DFT results

1,2,4-triazole adsorbed on Co(0001), with a full layer of H in fcc hollows, coverage 1.19 per nm², intact | r2SCAN+rVV10 | closest-contact distance between adsorbate N and surface Co atoms not bonded to each other: 3.60 Å | largest change in nitrogen-hydrogen bond length on adsorption: 0.002 Å | maximum change in N–N bond length upon adsorption: -0.001 Å | largest change in carbon-nitrogen bond length on adsorption: 0.001 Å